Relaxed structures from a DFT study of these cases:
- an O vacancy with added S near the interface of amorphous SiO2 on amorphous InGaZnO4
- an O vacancy near the interface of amorphous SiO2 on amorphous InGaZnO4

They can include metastable forms and reference structures, such as a clean host or a free molecule. Learned potentials proposed many of the starting structures, and made any amorphous part.

A periodic cell (Ga20In20O149SSi35Zn20, charge +2), relaxed in r2SCAN:
245
Lattice="11 0 0 0 11 0 0 0 26.3236" pbc="T T T"
Si 9.311 10.1 0.107
O 4.725 10.257 0.059
O 7.621 9.972 0.222
O 6.699 1.865 0.395
O 9.79 0.556 0.462
Zn 8.8 2.119 0.535
O 4.639 3.733 0.545
Zn 0.463 5.751 0.477
O 1.54 7.458 0.526
Ga 6.238 0.138 0.73
O 2.13 2.491 0.695
O 2.077 10.409 0.824
In 5.397 5.768 0.873
O 9.565 5.989 0.933
O 6.631 7.437 1.124
O 10.007 9.043 1.155
In 8.644 7.548 1.791
Zn 2.953 3.854 1.926
Ga 0.871 8.737 1.869
O 8.959 3.225 2.097
O 0.992 4.691 2.118
In 1.832 1.016 2.167
O 5.962 10.757 2.492
O 4.223 5.397 2.607
Zn 4.522 9.383 2.687
Ga 10.586 3.6 2.788
O 2.645 8.48 2.838
O 5.878 2.8 3.095
O 10.871 7.533 3.089
O 0.655 10.263 3.151
O 0.395 2.037 3.316
O 3.092 2.514 3.416
Zn 7.755 2.509 3.376
O 3.447 10.936 3.373
Zn 3.589 6.962 3.631
O 8.055 8.504 3.55
Ga 5.423 4.455 3.727
Zn 0.654 5.884 3.708
O 6.912 5.536 3.834
Zn 7.386 10.279 3.765
In 4.992 1.18 4.03
O 8.469 0.845 4.104
Ga 2.168 9.873 4.152
O 5.031 8.197 4.299
O 10.185 4.575 4.387
In 10.541 0.606 4.59
Zn 6.755 7.35 4.592
O 2.266 6.115 4.784
In 9.777 8.19 4.763
Ga 2.454 2.176 5.122
O 6.187 10.842 5.288
O 4.67 4.593 5.41
In 8.199 4.867 5.401
O 1.625 0.544 5.451
O 7.151 3.021 5.469
O 2.426 9.038 5.722
O 9.908 9.968 5.749
O 8.391 6.92 5.817
O 4.159 1.838 5.954
O 1.691 3.573 6.049
Zn 5.048 9.297 5.994
Zn 10.751 3.682 6.104
O 0.008 7.13 6.109
Ga 1.784 7.413 6.144
In 7.856 1.128 6.247
O 9.984 1.888 6.216
Ga 2.998 4.91 6.207
Ga 5.48 3.355 6.646
O 9.386 4.735 7.236
O 6.065 7.981 7.154
O 2.815 6.444 7.262
In 1.987 10.502 7.319
Ga 9.798 6.615 7.436
O 6.622 4.731 7.453
O 6.093 1.784 7.606
O 4.156 10.07 7.577
O 3.831 3.96 7.738
Zn 9.914 9.883 7.686
Ga 4.526 0.852 7.787
Zn 5.528 6.28 7.796
O 7.808 10.649 7.902
Ga 7.378 8.813 8.118
Zn 10.432 1.772 8.192
O 9.109 8.17 8.241
O 0.233 0.056 8.389
O 8.54 2.186 8.444
O 1.515 8.752 8.364
O 2.82 1.259 8.5
Ga 7.884 3.929 8.59
Ga 2.534 3.081 8.674
O 0.121 6.158 8.753
O 0.684 3.248 8.858
Ga 7.061 1.087 9.183
In 1.957 6.953 9.226
Ga 10.722 4.624 9.645
S 4.187 5.896 9.62
O 5.174 0.497 9.711
O 6.679 3.163 9.913
O 8.895 4.856 9.904
O 6.849 8.83 9.904
In 4.822 9.416 10.043
Zn 0.949 9.622 10.034
O 3.324 3.168 10.454
O 4.324 7.292 10.503
O 7.752 0.521 10.834
In 3.301 1.099 10.881
Zn 5.233 4.083 10.9
O 2.915 10.076 10.869
O 10.398 10.275 10.943
O 1.458 7.942 11.089
In 8.441 9.521 11.118
O 6.444 5.89 11.22
O 0.454 4.934 11.336
O 9.87 2.457 11.379
Ga 8.212 5.739 11.414
In 7.827 2.501 11.548
Zn 1.923 3.713 11.667
Ga 10.695 0.889 11.803
O 9.117 7.309 11.775
O 1.392 1.681 11.918
Ga 5.364 6.92 12.248
O 4.951 8.77 12.223
O 5.882 2.686 12.425
In 0.324 6.881 12.418
Zn 10.269 3.902 12.694
O 8.206 4.336 12.685
In 2.772 8.951 12.803
O 3.708 1.234 13.002
O 4.458 5.506 12.959
O 7.767 9.474 13.196
O 10.047 0.159 13.446
O 2.273 6.882 13.442
O 6.093 0.267 13.548
Si 5.188 1.623 13.52
O 2.338 4.117 13.514
Zn 8.802 7.926 13.672
O 10.668 8.492 13.724
Ga 5.865 9.405 13.713
O 10.369 5.607 13.758
O 1.51 10.368 13.794
Si 3.107 5.519 13.884
Zn 8.067 0.246 13.992
In 1.94 1.94 14.055
O 6.361 7.482 14.059
O 10.903 2.747 14.166
Si 10.98 10.009 14.185
O 8.278 2.131 14.33
In 6.796 3.73 14.322
O 4.154 9.313 14.596
O 5.259 2.453 14.867
Si 9.633 2.614 15.143
Si 9.791 5.579 15.251
O 8.557 6.718 15.255
Si 6.868 6.714 15.43
O 6.386 5.226 15.541
O 3.459 5.63 15.457
O 9.142 4.123 15.595
O 10.466 10.125 15.736
O 2.132 2.125 16.029
Si 4.096 9.801 16.159
O 10.965 5.905 16.259
O 5.505 10.614 16.277
O 9.931 1.637 16.377
O 2.791 10.658 16.499
O 8.014 10.902 16.46
Si 9.63 0.079 16.738
O 6.506 7.568 16.736
Si 3.61 5.147 16.995
O 4.415 3.77 17.09
Si 2.507 1.109 17.203
O 4.158 8.6 17.216
Si 6.604 0.257 17.268
O 6.373 1.852 17.41
O 2.104 5.037 17.608
Si 0.596 5.608 17.713
Si 5.261 7.582 17.809
O 4.505 6.171 17.89
Si 5.015 2.583 17.979
O 3.852 1.461 18.052
O 1.315 1.007 18.283
O 10.01 10.768 18.258
O 0.589 7.074 18.386
O 10.622 4.579 18.499
O 6.573 10.582 18.73
Si 10.975 0.761 19.132
O 5.894 8.095 19.213
O 10.084 2.1 19.315
O 5.428 3.155 19.435
O 2.663 8.111 19.678
Si 10.36 3.616 19.777
Si 1.203 7.43 19.822
Si 5.971 9.598 19.871
O 4.44 9.945 20.285
O 3.145 4.043 20.371
O 0.342 0.107 20.546
O 1.358 6.052 20.634
O 0.243 8.469 20.595
O 0.684 3.534 20.684
Si 4.718 3.889 20.675
O 9.126 4.174 20.686
O 5.264 5.4 20.897
Si 3.412 8.868 20.906
Si 1.814 4.582 21.092
O 6.808 9.727 21.234
Si 0.7 9.799 21.413
O 2.285 9.675 21.741
O 4.126 7.715 21.808
O 4.932 3.022 22.021
Si 5.056 6.43 22.123
Si 8.825 3.985 22.266
O 6.535 6.963 22.447
O 7.512 3.09 22.502
O 1.997 4.675 22.683
Si 6.813 10.37 22.745
O 6.114 0.831 22.766
O 8.963 8.059 22.843
O 10.914 9.861 22.802
Si 6.103 2.424 22.956
O 10.153 3.38 22.957
O 8.591 5.419 23.057
O 8.392 10.632 23.056
Si 7.915 6.907 23.238
O 4.413 5.586 23.383
Si 9.482 9.502 23.412
O 6.149 9.403 23.839
Si 2.96 5.035 23.909
O 5.762 2.817 24.494
Si 10.572 3.384 24.526
O 2.354 6.3 24.746
O 0.748 2.305 24.766
O 2.989 3.663 24.787
O 7.63 6.951 24.846
O 9.673 9.439 25.004
O 2.984 0.886 25.127
O 10.908 4.876 25.113
O 2.796 9.059 25.076
O 9.133 3.119 25.271
Si 2.244 2.338 25.399
In 8.706 5.215 25.577
In 6.191 8.447 25.619
Si 2.739 7.549 25.71
Si 3.126 10.442 25.895
Si 5.933 3.179 26.057
O 4.298 7.276 26.183
O 6.867 4.52 26.25

A periodic cell (Ga20In20O149SSi35Zn20), relaxed in r2SCAN:
245
Lattice="11 0 0 0 11 0 0 0 26.3236" pbc="T T T"
O 4.755 10.286 0.027
Si 9.309 10.061 0.11
O 7.618 9.96 0.165
O 9.765 0.535 0.425
O 6.722 1.883 0.402
O 1.531 7.475 0.495
Zn 8.841 2.131 0.591
O 4.641 3.743 0.557
Zn 0.446 5.774 0.568
Ga 6.275 0.147 0.71
O 2.161 2.501 0.698
O 2.102 10.433 0.775
In 5.399 5.789 0.919
O 9.54 6.017 0.974
O 6.631 7.465 1.15
O 9.979 9.024 1.188
In 8.62 7.546 1.905
Ga 0.899 8.693 1.892
Zn 2.987 3.872 1.955
In 1.884 0.996 2.162
O 9.021 3.239 2.153
O 1.049 4.721 2.173
O 6.056 10.762 2.469
O 4.29 5.393 2.66
Zn 4.622 9.348 2.68
Ga 10.672 3.6 2.83
O 2.709 8.436 2.8
O 5.99 2.838 3.139
O 10.944 7.453 3.075
O 0.724 10.224 3.101
O 0.41 1.99 3.264
O 3.513 10.911 3.271
O 3.114 2.521 3.403
Zn 7.845 2.473 3.439
Zn 3.655 6.977 3.729
O 8.155 8.532 3.674
Ga 5.54 4.502 3.772
Zn 7.399 10.271 3.848
O 7.004 5.621 3.886
Zn 0.782 5.882 3.893
In 5.029 1.185 3.958
Ga 2.246 9.837 4.106
O 8.546 0.818 4.199
O 5.134 8.197 4.243
O 10.347 4.499 4.476
In 10.631 0.595 4.622
In 9.954 8.169 4.781
O 2.406 6.116 4.909
Zn 6.824 7.386 4.88
Ga 2.552 2.203 5.142
O 1.743 0.546 5.316
In 8.396 4.92 5.335
O 6.156 10.874 5.253
O 4.753 4.588 5.435
O 7.27 3.143 5.559
O 2.642 8.994 5.657
O 4.271 1.889 5.843
O 8.585 6.935 5.835
O 10.601 9.828 5.753
Zn 5.036 9.287 5.951
O 0.176 6.96 6.066
O 1.834 3.55 6.225
In 7.908 1.219 6.321
O 10.098 1.829 6.292
Zn 10.843 3.629 6.319
Ga 3.14 4.958 6.287
Ga 1.891 7.492 6.431
Ga 5.618 3.487 6.697
O 6.215 7.923 6.946
In 1.935 10.459 7.177
O 9.41 4.746 7.256
O 3.016 6.397 7.407
O 8.176 10.486 7.43
Ga 9.973 6.599 7.473
O 4.243 10.121 7.533
Ga 4.476 0.946 7.579
O 6.113 1.798 7.575
Zn 10.039 9.79 7.628
O 6.538 4.882 7.676
O 3.955 3.813 7.852
Ga 7.512 8.823 7.886
O 2.698 1.228 8.005
O 1.508 8.614 8.09
Zn 10.325 1.627 8.332
O 9.202 8.101 8.262
O 8.463 2.206 8.427
Ga 2.332 2.953 8.409
Zn 5.659 6.586 8.391
O 0.298 10.972 8.473
Ga 7.94 4.017 8.575
O 0.509 3.234 8.729
O 0.31 6.152 8.757
In 2.206 7.066 9.326
Ga 6.814 1.43 9.35
O 4.359 7.643 9.485
O 6.864 9.148 9.594
O 5 0.715 9.655
Ga 10.754 4.676 9.655
In 4.767 9.62 9.668
Zn 4.791 3.882 9.763
O 6.599 3.256 9.91
O 8.916 4.885 9.897
Zn 0.908 9.727 10.029
O 3.024 2.832 10.184
O 6.403 6.277 10.454
S 3.35 5.404 10.694
O 7.622 0.686 10.823
O 2.851 10.099 10.762
In 8.371 9.669 10.922
O 10.317 10.422 10.912
In 3.249 1.056 11.106
O 1.336 8.055 11.091
Ga 7.993 5.856 11.225
O 0.373 4.912 11.38
Ga 4.922 6.832 11.38
O 9.708 2.512 11.464
Zn 1.977 3.78 11.632
O 9.025 7.307 11.689
In 7.659 2.608 11.787
Ga 10.598 0.965 11.912
O 1.305 1.734 12.037
O 4.807 8.564 12.079
O 5.649 2.487 12.365
In 0.17 6.893 12.372
O 7.667 4.602 12.568
Zn 10.258 3.917 12.685
In 2.709 8.895 12.743
O 7.619 9.518 12.862
O 3.589 1.109 13.196
O 4.645 5.745 13.196
O 2.207 6.842 13.398
O 9.962 0.097 13.477
O 2.47 4.13 13.522
Si 5.114 1.548 13.61
Zn 8.554 7.92 13.561
Ga 5.792 9.225 13.573
O 5.952 0.152 13.709
O 10.178 5.572 13.714
O 10.439 8.409 13.723
O 1.398 10.177 13.748
Zn 7.94 0.224 13.808
In 6.016 4.244 13.939
Si 3.145 5.592 13.907
In 1.88 2.09 14.118
O 8.199 2.129 14.064
O 10.821 2.74 14.167
Si 10.871 9.902 14.171
O 6.707 7.765 14.407
O 4.1 9.201 14.539
O 5.166 2.562 14.837
Si 9.449 2.578 15.03
Si 9.756 5.492 15.272
O 3.399 5.63 15.515
O 8.684 6.697 15.547
O 9.08 4.059 15.599
O 6.41 5.324 15.584
Si 7.029 6.767 15.668
O 10.42 10.048 15.742
O 2.06 2.066 16.093
Si 4.054 9.697 16.099
O 0.08 5.684 16.157
O 9.73 1.565 16.255
O 5.397 10.576 16.3
O 2.753 10.56 16.489
O 7.918 10.765 16.463
Si 9.525 0.015 16.674
Si 3.597 5.109 17.035
O 4.411 3.736 17.095
O 6.615 7.478 17.054
O 4.17 8.482 17.145
Si 2.476 1.006 17.204
Si 6.533 0.173 17.255
O 6.334 1.772 17.41
O 2.11 4.937 17.683
Si 0.604 5.518 17.662
Si 5.231 7.521 17.897
O 3.814 1.409 18.045
Si 4.989 2.521 17.959
O 4.458 6.115 17.98
O 9.923 10.763 18.209
O 1.299 0.874 18.305
O 0.592 7.013 18.297
O 10.59 4.568 18.504
O 6.495 10.518 18.736
Si 10.915 0.702 19.089
O 10.086 2.078 19.287
O 5.395 3.086 19.431
O 5.715 8.077 19.351
O 2.623 8.134 19.621
Si 1.185 7.394 19.735
Si 10.342 3.588 19.764
Si 5.883 9.603 19.914
O 3.128 3.965 20.415
O 4.366 9.988 20.361
O 0.221 0.036 20.52
O 0.189 8.396 20.524
O 1.392 6.031 20.568
O 0.655 3.526 20.691
Si 4.71 3.84 20.668
O 9.11 4.122 20.696
O 5.235 5.364 20.865
Si 3.347 8.853 20.887
Si 1.799 4.566 21.081
O 6.759 9.76 21.255
Si 0.613 9.726 21.363
O 2.192 9.617 21.721
O 4.054 7.678 21.773
O 4.962 3.005 22.03
Si 5.014 6.411 22.076
Si 8.822 3.957 22.279
O 6.491 6.949 22.404
O 7.541 3.02 22.526
O 1.953 4.703 22.676
O 10.848 9.784 22.763
Si 6.768 10.35 22.782
O 6.084 0.816 22.863
O 8.905 8.02 22.852
Si 6.111 2.414 22.992
O 10.16 3.407 22.995
O 8.537 5.392 23.042
O 8.347 10.589 23.117
Si 7.85 6.87 23.229
O 4.393 5.569 23.345
Si 9.441 9.45 23.431
O 6.093 9.347 23.831
Si 2.939 5.05 23.891
O 5.781 2.869 24.515
Si 10.574 3.416 24.567
O 2.36 6.329 24.716
O 0.749 2.334 24.794
O 2.985 3.683 24.773
O 7.561 6.91 24.834
O 9.695 9.38 25.014
O 3.004 0.913 25.095
O 2.834 9.069 25.053
O 10.905 4.908 25.161
O 9.139 3.143 25.317
Si 2.257 2.356 25.406
In 8.702 5.243 25.617
In 6.173 8.443 25.637
Si 2.744 7.564 25.697
Si 3.153 10.464 25.868
Si 5.947 3.2 26.087
O 4.295 7.271 26.187
O 6.878 4.538 26.311

A periodic cell (Ga20In20O149SSi35Zn20, charge +1, net moment 1 μB), relaxed in r2SCAN:
245
Lattice="11 0 0 0 11 0 0 0 26.3236" pbc="T T T"
Si 9.326 10.065 0.117
O 4.754 10.273 0.062
O 7.635 9.961 0.179
O 6.743 1.883 0.406
O 9.79 0.53 0.465
O 1.545 7.465 0.496
Zn 8.859 2.128 0.56
O 4.663 3.732 0.571
Zn 0.457 5.768 0.565
Ga 6.288 0.147 0.71
O 2.165 2.496 0.705
O 2.094 10.412 0.78
In 5.412 5.788 0.902
O 9.548 6.002 0.972
O 6.629 7.473 1.152
O 10 9.016 1.185
Zn 3.008 3.863 1.943
In 8.624 7.545 1.874
Ga 0.91 8.693 1.877
O 9.063 3.211 2.147
In 1.887 0.985 2.153
O 1.072 4.716 2.18
O 6.059 10.782 2.475
Zn 4.621 9.358 2.634
O 4.3 5.393 2.652
Ga 10.706 3.584 2.827
O 2.714 8.436 2.797
O 10.966 7.449 3.072
O 0.728 10.22 3.119
O 6.027 2.827 3.164
O 0.465 1.993 3.314
O 3.511 10.916 3.269
Zn 7.87 2.414 3.382
O 3.159 2.524 3.412
Zn 3.672 6.979 3.705
O 8.17 8.533 3.656
Ga 5.55 4.496 3.75
O 7.015 5.617 3.843
Zn 7.394 10.263 3.838
Zn 0.798 5.878 3.885
In 5.022 1.192 3.965
Ga 2.261 9.829 4.103
O 8.552 0.802 4.214
O 5.143 8.215 4.213
O 10.361 4.486 4.469
In 10.642 0.571 4.625
Zn 6.835 7.395 4.806
In 9.966 8.162 4.764
O 2.423 6.132 4.925
Ga 2.541 2.193 5.126
In 8.408 4.894 5.258
O 6.158 10.884 5.255
O 1.754 0.534 5.358
O 4.783 4.595 5.421
O 7.261 3.147 5.634
O 2.698 9.008 5.657
O 8.585 6.912 5.808
O 10.584 9.812 5.772
O 4.252 1.867 5.885
Zn 5.014 9.346 5.917
O 0.197 6.948 6.053
O 1.814 3.553 6.183
In 7.905 1.188 6.334
O 10.108 1.792 6.293
Zn 10.829 3.597 6.309
Ga 3.15 4.926 6.253
Ga 1.922 7.498 6.401
Ga 5.586 3.429 6.683
O 6.173 7.948 6.888
O 9.365 4.73 7.223
In 1.945 10.458 7.207
O 3.181 6.443 7.366
Ga 9.947 6.583 7.422
O 8.121 10.443 7.477
O 6.093 1.758 7.612
Zn 9.997 9.767 7.635
O 4.238 10.086 7.607
Ga 4.459 0.919 7.655
O 3.905 3.841 7.79
O 6.398 4.813 7.824
Ga 7.469 8.762 7.928
Zn 5.107 6.744 7.958
O 1.529 8.57 8.03
O 2.696 1.229 8.143
Zn 10.348 1.593 8.326
O 9.176 8.058 8.258
O 8.482 2.162 8.389
Ga 2.34 3 8.407
Ga 7.991 3.986 8.524
O 0.292 10.917 8.495
O 0.489 3.235 8.681
O 0.331 6.104 8.682
Ga 6.83 1.41 9.348
In 2.11 7.07 9.339
Zn 5.308 4.436 9.554
Ga 10.742 4.665 9.63
O 4.259 7.559 9.604
O 6.817 9.035 9.647
O 4.991 0.694 9.721
O 8.916 4.933 9.843
In 4.751 9.578 9.792
O 6.731 3.211 9.944
Zn 0.907 9.789 10.095
O 2.87 2.972 10.236
S 3.384 5.244 10.491
O 6.311 6.047 10.638
O 7.615 0.62 10.804
O 2.84 10.145 10.817
In 8.352 9.617 10.963
O 10.292 10.407 10.956
In 3.286 1.142 11.064
O 1.32 8.062 11.075
Ga 8.008 5.813 11.241
O 9.715 2.506 11.434
O 0.324 4.949 11.364
Ga 4.899 6.752 11.531
Zn 1.8 3.734 11.691
O 8.983 7.311 11.696
In 7.673 2.521 11.8
Ga 10.574 0.964 11.937
O 1.293 1.712 12.037
O 4.804 8.547 12.078
O 5.679 2.515 12.404
In 0.163 6.918 12.384
O 7.829 4.533 12.603
Zn 10.093 3.972 12.679
In 2.708 8.949 12.772
O 7.625 9.519 12.923
O 3.585 1.137 13.161
O 4.626 5.706 13.169
O 2.232 6.85 13.344
O 9.942 0.116 13.51
O 2.444 4.136 13.49
Si 5.101 1.552 13.62
Zn 8.547 7.904 13.598
Ga 5.789 9.23 13.584
O 5.936 0.155 13.694
O 10.218 5.608 13.735
O 10.438 8.431 13.717
O 1.383 10.213 13.768
Zn 7.922 0.206 13.934
In 6.079 4.188 13.941
Si 3.123 5.582 13.899
In 1.851 2.057 14.117
O 8.181 2.129 14.097
O 10.796 2.764 14.12
Si 10.856 9.92 14.189
O 6.645 7.722 14.375
O 4.087 9.218 14.535
O 5.144 2.552 14.855
Si 9.456 2.592 15.03
Si 9.759 5.518 15.281
O 3.386 5.627 15.497
O 8.652 6.71 15.504
O 9.091 4.077 15.594
O 6.396 5.3 15.567
Si 6.993 6.755 15.649
O 10.412 10.045 15.76
O 2.048 2.085 16.084
Si 4.047 9.714 16.102
O 9.764 1.579 16.25
O 0.058 5.741 16.184
O 5.404 10.575 16.286
O 7.919 10.806 16.424
O 2.751 10.586 16.475
Si 9.53 0.036 16.682
Si 3.581 5.113 17.029
O 6.588 7.471 17.03
O 4.402 3.746 17.09
O 4.157 8.497 17.142
Si 6.531 0.187 17.248
Si 2.465 1.026 17.203
O 6.323 1.781 17.406
O 2.094 4.941 17.667
Si 0.596 5.542 17.682
Si 5.214 7.53 17.893
O 3.803 1.424 18.042
Si 4.981 2.535 17.96
O 4.437 6.128 17.965
O 9.898 10.784 18.221
O 1.279 0.884 18.288
O 0.607 7.03 18.322
O 10.579 4.587 18.51
O 6.514 10.516 18.72
Si 10.906 0.719 19.097
O 10.078 2.095 19.291
O 5.72 8.084 19.337
O 5.398 3.102 19.426
O 2.642 8.142 19.639
Si 10.339 3.605 19.771
Si 1.203 7.405 19.761
Si 5.899 9.608 19.907
O 3.133 3.968 20.408
O 4.385 10.002 20.354
O 0.229 0.05 20.52
O 0.209 8.409 20.546
O 1.407 6.039 20.588
O 0.659 3.536 20.685
Si 4.715 3.855 20.666
O 9.111 4.143 20.705
O 5.231 5.383 20.861
Si 3.366 8.873 20.898
Si 1.807 4.566 21.085
O 6.776 9.757 21.248
Si 0.63 9.747 21.372
O 2.212 9.647 21.725
O 4.076 7.702 21.789
O 4.975 3.022 22.028
Si 5.024 6.423 22.081
Si 8.833 3.967 22.288
O 6.507 6.948 22.411
O 7.552 3.033 22.539
O 1.968 4.681 22.682
O 6.094 0.823 22.838
O 10.864 9.808 22.772
Si 6.779 10.357 22.773
O 8.922 8.03 22.858
Si 6.12 2.42 22.986
O 10.178 3.413 22.99
O 8.556 5.399 23.067
O 8.356 10.598 23.114
Si 7.866 6.882 23.234
O 4.403 5.574 23.347
Si 9.455 9.465 23.431
O 6.099 9.367 23.832
Si 2.953 5.043 23.891
O 5.783 2.852 24.517
Si 10.593 3.414 24.559
O 2.366 6.322 24.714
O 0.764 2.327 24.793
O 3.002 3.682 24.787
O 7.577 6.926 24.842
O 9.707 9.4 25.016
O 3.016 0.905 25.113
O 2.843 9.063 25.055
O 10.924 4.901 25.164
O 9.153 3.14 25.301
Si 2.27 2.352 25.408
In 8.718 5.243 25.598
In 6.183 8.446 25.628
Si 2.753 7.555 25.691
Si 3.156 10.453 25.876
Si 5.963 3.195 26.082
O 4.305 7.266 26.181
O 6.891 4.537 26.297

A periodic cell (Ga20In20O149SSi35Zn20, charge +2), relaxed in r2SCAN:
245
Lattice="11 0 0 0 11 0 0 0 26.3236" pbc="T T T"
Si 9.306 10.092 0.115
O 4.728 10.272 0.084
O 7.614 9.974 0.21
O 6.719 1.888 0.421
O 9.777 0.549 0.482
Zn 0.453 5.778 0.534
O 1.542 7.472 0.511
Zn 8.829 2.136 0.561
O 4.645 3.74 0.576
Ga 6.255 0.156 0.73
O 2.144 2.509 0.727
O 2.072 10.416 0.828
In 5.39 5.788 0.884
O 9.548 6.011 0.968
O 6.62 7.462 1.135
O 9.997 9.035 1.17
In 8.615 7.558 1.845
Ga 0.889 8.737 1.865
Zn 2.989 3.872 1.955
O 9.021 3.252 2.122
In 1.864 1.017 2.183
O 1.047 4.737 2.171
O 6.002 10.801 2.499
O 4.256 5.423 2.643
Zn 4.57 9.397 2.662
Ga 10.652 3.631 2.814
O 2.674 8.473 2.825
O 5.938 2.856 3.138
O 10.935 7.511 3.084
O 0.681 10.252 3.172
O 0.438 2.05 3.33
O 3.133 2.528 3.44
Zn 7.799 2.513 3.365
O 3.471 10.943 3.355
O 8.11 8.533 3.621
Zn 3.634 6.994 3.69
Ga 5.489 4.52 3.757
Zn 0.765 5.918 3.815
Zn 7.41 10.303 3.787
O 6.951 5.638 3.884
In 5.002 1.222 4.016
O 8.505 0.876 4.136
Ga 2.216 9.842 4.134
O 5.077 8.248 4.258
O 10.269 4.587 4.424
In 10.582 0.622 4.601
Zn 6.805 7.435 4.763
In 9.903 8.209 4.756
O 2.35 6.19 4.917
Ga 2.482 2.197 5.144
In 8.297 4.904 5.345
O 6.202 10.908 5.28
O 4.712 4.613 5.426
O 1.653 0.562 5.457
O 7.201 3.114 5.538
O 2.572 9.069 5.725
O 8.557 6.926 5.829
O 10.025 9.97 5.757
Zn 5.043 9.374 5.938
O 4.172 1.827 5.963
O 1.727 3.6 6.082
O 0.145 7.143 6.135
Zn 10.784 3.682 6.164
Ga 3.049 4.936 6.236
In 7.881 1.193 6.256
O 10.035 1.883 6.25
Ga 1.907 7.509 6.391
Ga 5.533 3.439 6.698
O 6.2 8.017 6.906
O 9.383 4.743 7.248
In 2.037 10.528 7.294
O 3.069 6.452 7.385
Ga 9.84 6.642 7.393
O 6.127 1.823 7.597
O 6.527 4.855 7.582
O 4.22 10.086 7.61
Ga 4.553 0.9 7.748
O 3.868 3.943 7.738
Zn 5.339 6.419 7.697
Zn 9.922 9.918 7.678
O 7.873 10.679 7.857
Ga 7.425 8.825 8.021
Zn 10.441 1.75 8.228
O 9.156 8.189 8.236
O 1.563 8.67 8.235
O 0.301 0.029 8.415
O 8.558 2.226 8.444
O 2.836 1.274 8.485
Ga 2.537 3.104 8.643
Ga 7.883 3.986 8.565
O 0.152 6.127 8.716
O 0.685 3.243 8.859
Ga 7.081 1.121 9.181
In 1.901 6.96 9.332
O 4.711 7.272 9.373
Ga 10.7 4.615 9.633
O 5.192 0.53 9.689
O 6.883 8.896 9.798
O 6.694 3.164 9.894
O 8.886 4.885 9.898
In 4.836 9.409 9.861
Zn 0.941 9.681 9.957
O 3.309 3.187 10.434
S 3.928 6.185 10.362
Zn 5.184 4.054 10.698
O 7.761 0.536 10.828
In 3.304 1.081 10.812
O 2.95 10.037 10.755
O 10.36 10.291 10.873
O 1.338 8.066 11.133
In 8.432 9.51 11.064
O 6.381 5.852 11.224
O 9.84 2.48 11.348
O 0.445 4.941 11.318
Ga 8.165 5.734 11.397
In 7.792 2.502 11.576
Zn 1.862 3.652 11.65
Ga 10.632 0.888 11.764
O 1.355 1.641 11.847
O 9.093 7.285 11.764
O 4.876 8.524 12.09
O 5.818 2.632 12.38
Ga 5.344 6.715 12.442
In 0.303 6.856 12.431
Zn 10.228 3.9 12.683
O 8.147 4.346 12.686
In 2.728 8.921 12.709
O 3.647 1.158 12.934
O 7.7 9.41 13.129
O 4.556 5.291 13.252
O 2.324 6.759 13.329
O 9.967 0.101 13.386
O 6.02 0.187 13.444
Si 5.125 1.551 13.455
O 2.289 4.027 13.503
Ga 5.801 9.322 13.552
Zn 8.765 7.895 13.652
O 10.634 8.452 13.737
O 1.454 10.351 13.728
O 10.363 5.574 13.763
Zn 7.981 0.209 13.943
Si 3.067 5.402 13.937
In 1.875 1.849 14.009
O 10.823 2.669 14.109
O 6.327 7.403 14.064
Si 10.928 9.987 14.148
In 6.602 3.739 14.239
O 8.178 2.115 14.263
O 4.117 9.27 14.484
O 5.174 2.355 14.82
Si 9.54 2.579 15.085
O 8.539 6.69 15.247
Si 9.765 5.537 15.251
O 3.267 5.585 15.525
Si 6.859 6.655 15.454
O 9.111 4.088 15.567
O 6.398 5.164 15.595
O 10.436 10.127 15.701
O 2.07 2.068 15.979
Si 4.062 9.748 16.064
O 5.461 10.564 16.209
O 9.834 1.617 16.334
O 10.933 5.854 16.271
O 2.759 10.607 16.409
O 7.955 10.856 16.406
Si 9.567 0.059 16.699
O 6.48 7.518 16.746
Si 3.518 5.101 17.048
Si 2.458 1.043 17.143
O 4.348 3.734 17.088
O 4.115 8.533 17.107
Si 6.544 0.216 17.213
O 6.306 1.808 17.366
O 2.034 4.972 17.707
Si 0.529 5.566 17.742
Si 5.202 7.546 17.782
O 4.441 6.139 17.896
O 3.793 1.403 18.004
Si 4.954 2.531 17.957
O 1.262 0.917 18.217
O 9.933 10.745 18.222
O 0.525 7.039 18.399
O 10.534 4.556 18.521
O 6.515 10.549 18.681
Si 10.934 0.708 19.093
O 5.811 8.085 19.186
O 10.072 2.06 19.305
O 5.369 3.087 19.421
O 2.614 8.102 19.651
Si 10.321 3.572 19.791
Si 1.166 7.397 19.823
Si 5.915 9.589 19.842
O 4.386 9.942 20.261
O 3.124 3.995 20.403
O 0.314 0.048 20.5
O 1.358 6.024 20.635
O 0.204 8.418 20.616
O 0.656 3.511 20.684
Si 4.703 3.849 20.671
O 9.091 4.109 20.717
O 5.254 5.364 20.863
Si 3.375 8.847 20.88
Si 1.79 4.55 21.104
O 6.757 9.727 21.205
Si 0.666 9.763 21.404
O 2.252 9.637 21.735
O 4.114 7.69 21.756
O 4.949 3.009 22.027
Si 5.043 6.406 22.084
Si 8.818 3.958 22.304
O 6.522 6.935 22.418
O 7.522 3.047 22.567
O 1.961 4.648 22.698
Si 6.777 10.347 22.73
O 6.085 0.81 22.787
O 10.882 9.86 22.791
O 8.944 8.04 22.851
Si 6.095 2.402 22.985
O 10.164 3.393 22.993
O 8.357 10.604 23.041
O 8.573 5.404 23.068
Si 7.89 6.89 23.234
O 4.392 5.571 23.344
Si 9.457 9.489 23.412
O 6.118 9.368 23.816
Si 2.943 5.043 23.9
O 5.739 2.8 24.521
Si 10.58 3.411 24.562
O 2.353 6.331 24.71
O 0.751 2.328 24.809
O 2.988 3.691 24.813
O 7.598 6.943 24.841
O 9.664 9.444 25.004
O 2.807 9.079 25.076
O 2.992 0.909 25.151
O 10.912 4.902 25.156
O 9.138 3.144 25.303
Si 2.252 2.362 25.43
In 8.705 5.241 25.602
In 6.184 8.453 25.617
Si 2.739 7.562 25.693
Si 3.129 10.457 25.907
Si 5.934 3.19 26.076
O 4.296 7.278 26.168
O 6.859 4.539 26.254
